Within r2SCAN, an In atom (bonded to 5 O; to 6 O without the defect; 2.45 Å from the defect) at an O vacancy holding two H (charge +2; as one H on metal and a hydroxyl; the missing O was bonded to 2 In and 2 Zn; nearest metals In at 2.0 Å, Zn at 2.2 Å, In at 2.4 Å, Zn at 2.7 Å and Zn at 3.1 Å) in amorphous indium gallium zinc oxide with an atomic ratio of In:Ga:Zn = 3:1:1 (remark: not checked against measurements; a learned potential made the glass; without the cell's charged background, about 0.2 eV higher per unit of positive charge; with the core hole its sign may differ) is found to have an initial-state chemical shift of the In 1s binding energy from its mean in the defect-free film of 0.47 eV and an initial-state contribution to the In 1s binding energy shift, referenced to the same atom with no defect present of 0.48 eV.